First-principles data

K$_{2}$Na$_{2}$OSe (space group P4mm), (100) in-plane biaxial strain of -0.8%
functional: PBEsol
volume: 22.0 Å³ per atom

Ge$_{3}$SiTa$_{4}$Ti$_{4}$ (space group Amm2), (100) in-plane biaxial strain of +2.4%
functional: r²SCAN
volume: 17.6 Å³ per atom

ordered Mg$_{0.5}$Hg$_{0.5}$Te (space group P$\bar{4}$m2)
functional: HSE06
volume: 34.5 Å³ per atom

CdMgTe$_{4}$Zn$_{2}$ (space group Amm2)
functional: r²SCAN
volume: 33.1 Å³ per atom